Computed values

orthorhombic CsPbBr3 (space group Pnma), +2.4% uniaxial strain along [100], other dimensions held by TPSS → calculated lowest direct bandgap 3.190 eV
ZnTiF6 (space group C2/m) by mBEEF (remark: doubtful) → hole conductivity effective mass (directional harmonic mean) 1.309 m_0
SrMg6Ga2 (space group P4/mmm) by PBEsol → ΔE_f -0.19 eV/atom
TaP (space group I41md), -0.8% uniaxial strain along [110] by r2SCAN → softest optical mode frequency at q = 0 (negative if unstable) 142.2 cm⁻¹